Simulation summary

a single gas-phase pair of neutral Ge and Ir atoms (best candidate found for the electronic ground state) was studied in scalar-relativistic r²SCAN, where its energy difference ΔE between the second-lowest and lowest electronic configurations found at a separation of 2 Å equals 0.53 eV.
Within scalar-relativistic r²SCAN, an isolated pair of neutral Fe and Pb atoms (lowest electronic state found) is found to have an energy difference ΔE between the second-lowest and lowest electronic configurations found at a separation of 0.35 Å of 0.10 eV, an energy difference ΔE between the second-lowest and lowest electronic configurations found at a separation of 0.4 Å of 0.05 eV, an energy difference ΔE between the second-lowest and lowest electronic configurations found at a separation of 0.45 Å of 0.85 eV, an energy difference ΔE between the second-lowest and lowest electronic configurations found at a separation of 0.7 Å of 0.29 eV, an energy difference ΔE between the second-lowest and lowest electronic configurations found at a separation of 0.8 Å of 0.97 eV and an energy difference ΔE between the second-lowest and lowest electronic configurations found at a separation of 0.9 Å of 0.49 eV.
Within scalar-relativistic r²SCAN, an isolated pair of neutral Mg and Co atoms (lowest electronic state found) is found to have an energy difference ΔE between the second-lowest and lowest electronic configurations found at a separation of 1.4 Å of 0.16 eV, an energy difference ΔE between the second-lowest and lowest electronic configurations found at a separation of 1.5 Å of 0.13 eV, an energy difference ΔE between the second-lowest and lowest electronic configurations found at a separation of 1.8 Å of 0.38 eV, an energy difference ΔE between the second-lowest and lowest electronic configurations found at a separation of 2 Å of 0.25 eV and an energy difference ΔE between the second-lowest and lowest electronic configurations found at a separation of 2.2 Å of 0.18 eV.
Within scalar-relativistic r²SCAN, an isolated pair of neutral Cr and Os atoms (lowest electronic state found) is found to have an energy difference ΔE between the second-lowest and lowest electronic configurations found at a separation of 1.3 Å of 0.12 eV, an energy difference ΔE between the second-lowest and lowest electronic configurations found at a separation of 1.4 Å of 0.35 eV, an energy difference ΔE between the second-lowest and lowest electronic configurations found at a separation of 1.5 Å of 0.14 eV, an energy difference ΔE between the second-lowest and lowest electronic configurations found at a separation of 1.6 Å of 0.94 eV, an energy difference ΔE between the second-lowest and lowest electronic configurations found at a separation of 1.8 Å of 0.34 eV and an energy difference ΔE between the second-lowest and lowest electronic configurations found at a separation of 2 Å of 0.24 eV.
Within scalar-relativistic r²SCAN, a single gas-phase pair of neutral K and Ba atoms (best candidate found for the electronic ground state) is found to have an energy difference ΔE between the second-lowest and lowest electronic configurations found at a separation of 3 Å of 0.23 eV, an energy difference ΔE between the second-lowest and lowest electronic configurations found at a separation of 3.25 Å of 0.31 eV, an energy difference ΔE between the second-lowest and lowest electronic configurations found at a separation of 3.5 Å of 0.13 eV and an energy difference ΔE between the second-lowest and lowest electronic configurations found at a separation of 3.75 Å of 0.03 eV.
a single gas-phase pair of neutral V and Tl atoms (best candidate found for the electronic ground state) was studied in scalar-relativistic r²SCAN, where its energy difference ΔE between the second-lowest and lowest electronic configurations found at a separation of 1.1 Å equals 0.04 eV, its energy difference ΔE between the second-lowest and lowest electronic configurations found at a separation of 1.2 Å equals 0.30 eV, its energy difference ΔE between the second-lowest and lowest electronic configurations found at a separation of 1.3 Å equals 0.21 eV, its energy difference ΔE between the second-lowest and lowest electronic configurations found at a separation of 1.5 Å equals 0.17 eV, its energy difference ΔE between the second-lowest and lowest electronic configurations found at a separation of 1.6 Å equals 0.13 eV and its energy difference ΔE between the second-lowest and lowest electronic configurations found at a separation of 1.8 Å equals 0.45 eV.
Within scalar-relativistic r²SCAN, a single gas-phase pair of neutral Ti and Br atoms (best candidate found for the electronic ground state) is found to have an energy difference ΔE between the second-lowest and lowest electronic configurations found at a separation of 1.2 Å of 0.04 eV, an energy difference ΔE between the second-lowest and lowest electronic configurations found at a separation of 1.3 Å of 0.09 eV, an energy difference ΔE between the second-lowest and lowest electronic configurations found at a separation of 1.4 Å of 0.04 eV, an energy difference ΔE between the second-lowest and lowest electronic configurations found at a separation of 1.5 Å of 0.03 eV, an energy difference ΔE between the second-lowest and lowest electronic configurations found at a separation of 1.6 Å of 0.04 eV and an energy difference ΔE between the second-lowest and lowest electronic configurations found at a separation of 1.8 Å of 0.08 eV.
Within scalar-relativistic r²SCAN, a single gas-phase pair of neutral Sc and Fe atoms (best candidate found for the electronic ground state) is found to have an energy difference ΔE between the second-lowest and lowest electronic configurations found at a separation of 1.6 Å of 0.33 eV.
Within scalar-relativistic r²SCAN, a single gas-phase pair of neutral Be and Pd atoms (best candidate found for the electronic ground state) is found to have an energy difference ΔE between the second-lowest and lowest electronic configurations found at a separation of 0.125 Å of 0.48 eV, an energy difference ΔE between the second-lowest and lowest electronic configurations found at a separation of 0.15 Å of 0.43 eV, an energy difference ΔE between the second-lowest and lowest electronic configurations found at a separation of 0.2 Å of 0.27 eV, an energy difference ΔE between the second-lowest and lowest electronic configurations found at a separation of 0.25 Å of 0.68 eV, an energy difference ΔE between the second-lowest and lowest electronic configurations found at a separation of 0.5 Å of 0.93 eV and an energy difference ΔE between the second-lowest and lowest electronic configurations found at a separation of 0.6 Å of 0.75 eV.
the isolated neutral K–K diatomic system (best candidate found for the electronic ground state) was studied in scalar-relativistic r²SCAN, where its energy difference ΔE between the second-lowest and lowest electronic configurations found at a separation of 2.4 Å equals 0.83 eV, its energy difference ΔE between the second-lowest and lowest electronic configurations found at a separation of 2.6 Å equals 0.79 eV, its energy difference ΔE between the second-lowest and lowest electronic configurations found at a separation of 2.8 Å equals 0.76 eV, its energy difference ΔE between the second-lowest and lowest electronic configurations found at a separation of 3 Å equals 0.73 eV and its energy difference ΔE between the second-lowest and lowest electronic configurations found at a separation of 3.25 Å equals 0.68 eV.
Within scalar-relativistic r²SCAN, a single gas-phase pair of neutral P and K atoms (best candidate found for the electronic ground state) is found to have an energy difference ΔE between the second-lowest and lowest electronic configurations found at a separation of 2 Å of 0.12 eV, an energy difference ΔE between the second-lowest and lowest electronic configurations found at a separation of 2.2 Å of 0.72 eV, an energy difference ΔE between the second-lowest and lowest electronic configurations found at a separation of 2.4 Å of 0.32 eV and an energy difference ΔE between the second-lowest and lowest electronic configurations found at a separation of 2.6 Å of 0.01 eV.
a single gas-phase pair of neutral Ni and Te atoms (best candidate found for the electronic ground state) was studied in scalar-relativistic r²SCAN, where its energy difference ΔE between the second-lowest and lowest electronic configurations found at a separation of 0.3 Å equals 0.58 eV, its energy difference ΔE between the second-lowest and lowest electronic configurations found at a separation of 0.35 Å equals 0.91 eV, its energy difference ΔE between the second-lowest and lowest electronic configurations found at a separation of 0.4 Å equals 0.34 eV, its energy difference ΔE between the second-lowest and lowest electronic configurations found at a separation of 1.1 Å equals 0.74 eV, its energy difference ΔE between the second-lowest and lowest electronic configurations found at a separation of 1.2 Å equals 0.12 eV and its energy difference ΔE between the second-lowest and lowest electronic configurations found at a separation of 1.3 Å equals 0.25 eV.